Calculated properties

[B2GP-PLYP-D3(BJ)//ωB97X-D3(BJ)] gas-phase dissociative ionization e⁻ + Ru(allyl)(cod) → Ru(cod)⁺ + allyl + 2 e⁻, cod: 1,5-cyclooctadiene (remark: not checked against measurements): thermochemical threshold energy at 0 K = 9.10 eV
[transition-state theory on r2SCAN+rVV10] H-containing amorphous SiOCN (11 at.% H, simulated as Si40O40N18C10H14), reaction Si-N + HCl → Si-Cl + H-N of one molecule with one Si-N bond, one typical site, r(Si–N) = 1.72 Å, CN of attacked Si = 2 O + 2 N, CN of leaving N = 3 Si, θ(Si–N–Si) = 122°, 127° from the reacting bond (remark: not checked against measurements; the glass is a bond-switching model; the attacked bond doesn't fully break; no tunnelling or back reaction): log10 of the prefactor in s⁻¹ (including the zero-point term, 900 °C) = 13.0
[DD-r2SCAN] monoclinic HfO2 [P21/c], C on O's site next to F on O's site, in its lowest form at each charge (remark: not checked against measurements): relaxation volume (charge -1, Fermi level at the valence band top) = 8.8 Å³, relaxation volume (charge -1, Fermi level at the conduction band bottom) = 7.6 Å³, slope of the formation energy with tensile biaxial strain in the (001) plane (charge -1, Fermi level at the valence band top) = -119 meV/%, slope of the formation energy with tensile strain under uniaxial stress along [100] (charge -1, Fermi level at the valence band top) = -113 meV/%
[HSE06 (relaxed in HSE06)] interstitial N2 in a-InGaZnO with In:Ga:Zn = 5:1:3, void-edge site that at charge 0 holds an end-on N2 molecule, distal N not bonded to a metal, proximal N 2.48 Å from Zn, Fermi energy at the conduction band bottom, N2 gas as reference (remark: a learned potential made the glass; not checked against measurements; without dispersion; one site in one model): formation energy (charge 0) = 1.04 eV
[r2SCAN+rVV10] clean Mo(110), reaction MoCl5 → MoCl4* + Cl* at a full inhibitor layer of p-toluidine (bound by toluidine → C7H8N* + ½ H2; 2.0 per nm²), less one molecule per cell,, 1.54 nm² surface unit cell (remark: not checked against measurements; other bonds change too): reaction energy (from the separated reactants to the adsorbed products) = -7.66 eV
[r2SCAN] α-Al2O3 [R-3c], C on Al's site next to F on O's site, in its lowest form at each charge (remark: not checked against measurements): transition level above valence band (+1/0) = 3.95 eV, pressure coefficient of the transition level's height above the valence band (+1/0) = 6 meV/GPa, pressure coefficient of the transition level's depth below the conduction band (+1/0) = 44 meV/GPa
[PBE0-D3(BJ) on r2SCAN+rVV10 geometries] amorphous phase of Si4O5N2, reaction Si-O + H2O → Si-OH + H-O of one molecule with one Si-O bond, one bond chosen as representative, 1.62 Å long, coordination 3 O + 1 N at the attacked Si and 2 Si at the leaving O, angle at that O 124° (remark: a learned potential made the glass; the attacked bond doesn't fully break; a higher saddle may lie on the way): calculated gap of the cell at Γ (at the transition state) = 6.55 eV
[r2SCAN+rVV10] hydrogenated amorphous silicon carbonitride (SiCN:H) with 21% H (modelled as Si46N32C26H28), reaction Si-H + NH3 → Si-NH2 + H2 of one molecule with one Si-H bond, at one 1.49 Å bond picked as typical, with the attacked Si bonded to 1 H, 1 N and 2 C, and the leaving H to 1 Si (remark: barely checked against measurements; the glass is a bond-switching model; other bonds change too; this glass's gap and easiest reactions may be those of defects; probably about 0.2 eV too low, to judge by coupled cluster on molecules; the highest of 2 saddles; a higher saddle may lie on the way): activation barrier (from the molecule's lowest state beside the bond) = 1.54 eV
[rev-vdW-DF2] surface reaction TiBr4(ads) + AlCl3(ads) → AlBrCl3(ads) + TiBr3(ads) on Al-terminated Al3Ti(110) (remark: this method puts whole depositions too far uphill; the program warned about an electronic state): reaction energy (each species adsorbed separately) = 0.95 eV
[scalar-relativistic PBE0] S + K system (two neutral atoms in free space), energies in the center-of-mass system, collision at zero impact parameter, lowest state found (remark: not checked against measurements): distance of closest approach (at 1000 eV) = 0.4448 Å, distance of closest approach (at 3000 eV) = 0.285 Å
[r2SCAN with HSE06 band edges] rutile magnesium difluoride, substitutional Hf on the Mg site, at the chemical-potential limit giving the lowest formation energy, Δμ(Hf) = 0 eV, Δμ(Mg) = -1.28 eV (elemental references) (remark: an unsure finite-size correction; not checked against measurements): formation energy with Fermi level at valence band top (charge +2) = -10.61 eV, formation energy with Fermi level in mid gap = -1.14 eV
[PBEsol + non-self-consistent spin-orbit coupling on rescaled r2SCAN geometries] Ir [Fm-3m], free-standing 1.36 nm thick (110) film, 10 atomic layers, 300 K, current along [1-10] (remark: not checked against measurements): ballistic conductance per width (Fermi level shifted by -0.2 eV) = 23.0 G₀/nm, ballistic conductance per width (Fermi level shifted by -0.1 eV) = 24.4 G₀/nm, ballistic conductance per width (Fermi level shifted by +0.1 eV) = 23.9 G₀/nm, ballistic conductance per width (Fermi level shifted by +0.2 eV) = 23.7 G₀/nm
[rev-vdW-DF2] Ta4 cluster adsorbed on clean GaN(10-10), without surface reaction (remark: the same calculation in r2SCAN+rVV10 missed its lab check; rests on an intact structure that is metastable against reacting with the surface; the flat form isn't level): energy of the heaped or upright form less the flat-lying form = 1.82 eV
[HSE06] bixbyite diindium trioxide, Ge hopping between interstitial positions, path: the lowest for long-range travel, charge +4 (remark: depends on the cell's size; a rival form or path lies close; not checked against measurements): migration volume (positive if pressure raises the barrier) = -3.8 Å³, slope of the migration barrier with tensile biaxial strain in the (001) plane (minimum over orientations) = -173 meV/%, slope of the migration barrier with tensile biaxial strain in the (001) plane (maximum over orientations) = 188 meV/%, slope of the migration barrier with tensile strain under uniaxial stress along [110] (minimum over orientations) = -95 meV/%, slope of the migration barrier with tensile strain under uniaxial stress along [110] (maximum over orientations) = 203 meV/%
[PBEsol (partly with r2SCAN force constants) + T-matrix and Boltzmann transport] 3C-SiC [F-43m], As on C's site, charge +1, no free-carrier scattering, 1e20 defects/cm³ (remark: the same calculation in r2SCAN missed its lab check on dopants that give free carriers; the defect's scattering is probably a little low; may not be converged in the phonon mesh): lattice thermal conductivity at 300 K (free paths limited by boundaries to 20 nm) = 28.9 W/(m K), lattice thermal conductivity at 300 K (free paths limited by boundaries to 100 nm) = 62.1 W/(m K), lattice thermal conductivity at 300 K (free paths limited by boundaries to 1000 nm) = 102 W/(m K)
[rev-vdW-DF2] iridium silicide (Ir2Si) [Pnma]: volume = 13.7 Å³ per atom
[PBEsol with spin–orbit coupling + Landauer transport] the fcc Rh(111) / fcc Ir(111) junction, the lowest in energy of 3 small samples, listed from the bottom up, strained by up to 0.6%, close-packed rows parallel, with about 50% of the atoms exchanged at random between the two interfacial planes (remark: the same calculation in r2SCAN missed its lab check on sharp joins of pure metals; the mixing is imposed, and needn't be stable): specific resistance = 0.0901 fΩ m², mean electron reflection probability (incident from the lower Rh) = 21.2 %, mean electron reflection probability (incident from the upper Ir) = 8.95 %, Landauer conductance per area = 1.673 ×10¹⁵ S/m²
[detailed balance with unit sticking on optB88-vdW//rev-vdW-DF2] HCHO* on Rh(211) (remark: the same calculation in rev-vdW-DF2 missed its lab check on binding energies): log10 of the desorption rate constant in s⁻¹ (200 °C) = 2.1, log10 of the desorption rate constant in s⁻¹ (300 °C) = 4.5, log10 of the desorption rate constant in s⁻¹ (400 °C) = 6.3
[r2SCAN+rVV10//rev-vdW-DF2] reaction Rh(hfac)(CO)2(g) → Rh(s) + 15/4 C(s) + 5/4 CF4(g) + 2 CO2(g) + HF(g), hfac: hexafluoroacetylacetonate (remark: this method missed its lab check, putting depositions too far uphill): electronic reaction energy = -3.26 eV, reaction free energy with each gas at 1 bar (200 °C) = -5.31 eV, reaction free energy with each gas at 1 bar (300 °C) = -5.71 eV, reaction free energy with each gas at 1 bar (400 °C) = -6.10 eV
[LDA + Kubo-Greenwood on PBEsol geometries] TiSi2 [Fddd], randomly placed interstitial C atoms, 11.9 per 100 lattice sites, atoms at rest, averaged over directions (remark: not checked against measurements; a cell changed shape, which a film might not allow): residual resistivity = 207 μΩ cm, residual resistivity per defect concentration = 17 μΩ cm per % of sites
[r2SCAN] α-quartz silicon(IV) oxide [P3221], complex formed by H in an interstitial position and substitutional Mg on the Si site, total magnetization (μB): 0 for q = +1, 1 for q = 0, metastable minimum for q = +1 (remark: it has rearranged away from the named sites; from an extrapolated curve; such values missed their lab check): relaxation energy (charge +1, from the geometry of charge 0) = 2.08 eV
[rev-vdW-DF2] TiB [Pnma]: highest phonon frequency, without LO-TO splitting = 766 cm-1, zero-point energy = 0.078 eV/atom, vibrational entropy at 298 K per mole of formula units = 27.6 J/(mol K)
[r2SCAN] wurtzite beryllium monoxide, substitutional Si on the O site (remark: the spin is unsure): unpaired electrons (charge +6) = 0.0, unpaired electrons (charge +4) = 0.0, unpaired electrons (charge +2) = 0.0, unpaired electrons (charge +1) = 3, unpaired electrons (charge 0) = 2, unpaired electrons (charge -1) = 1
[ωB97M-V//ωB97X-D3(BJ)] gas-phase dissociative ionization e⁻ + TiCl3(SMe) → TiCl2(SMe) + Cl⁺ + 2 e⁻ (remark: not checked against measurements): thermochemical threshold energy at 0 K = 16.81 eV